First-principles data

Q: What does r2SCAN meta-GGA give for InSb (#187) (keeping the InBi lattice)?
A: The density of states within about 0.2 eV of the Fermi level is 0.534 states/eV per atom and the mean Fermi velocity is 9.608 10⁵ m/s.

Task: estimate the SG4 result for In3VTi4 (#139) (uniaxial [100] strain of +2%).
Answer: volume 17.6 Å³ per atom

Task: estimate the MACE-MPA-0 (machine-learned potential) result for Al5Ru2Co2Rh (#123).
Answer: lowest optical phonon at the zone centre (negative if imaginary) 78.80 cm⁻¹

Task: estimate the N12 result for C14H12N2O4 (#2).
Answer: theoretical band gap 2.95 eV

Task: estimate the r2SCAN meta-GGA result for Al5Rh3Pt2 (#123).
Answer: density 10.11 g/cm³, mean distance to the nearest neighbour 2.602 Å, lattice constant a 3.073 Å, lattice constant c 14.51 Å and mean distance from the Rh site to its first shell of neighbours 2.739 Å

Q: What does PET-MAD-S 1.6 (machine-learned potential) give for ordered InAs0.2Sb0.8 (#160) (under biaxial strain of +1.5% in the (0001) plane)?
A: The energy relative to the unstrained cell is 4.212 meV/atom and the mean in-plane stress, positive in tension is 1.334 GPa.

Q: What does r2SCAN meta-GGA give for GaIn5P3Sb3 (#156) (uniaxial [0001] strain of +1.2%)?
A: The energy relative to the unstrained cell is 1.263 meV/atom and the uniaxial stress, positive in tension is 1.159 GPa.

Task: estimate the HSE06 hybrid DFT result for Ga2Hg3O6 (#167) (keeping the Sr3Ga2O6 lattice).
Answer: mean distance to the nearest neighbour 1.836 Å and mean distance from the Hg site to its 10 nearest neighbours 2.918 Å

Task: estimate the DFT (PBEsol) result for VPbNO2 (#123).
Answer: theoretical band gap 0.00 eV

Task: estimate the HSE06+D3 result for C3H12TlN (R3m) (at 3 GPa).
Answer: theoretical smallest direct gap 5.960 eV and hole mass (harmonic mean over directions) 1.060 m_e

Q: What does HSE06 hybrid DFT give for AgAuGeO2 (C2/c) (on the lattice of AgAuSnO2)?
A: The theoretical smallest direct gap is 2.443 eV.

Task: estimate the DFT (PBEsol) result for Cu2Zn3O5 (#71).
Answer: density of states within about 0.2 eV of the Fermi level 0.235 states/eV per atom